## Pt₂Mn₃ in P4/mmm, tetragonal
DFT-PBEsol results
remark: not the ground state; doubtful
density of states within about 0.2 eV of the Fermi energy: 0.808 states/eV per atom
spin polarization ratio near the Fermi energy: 15.94 %
maximum local spin moment: 3.721 μB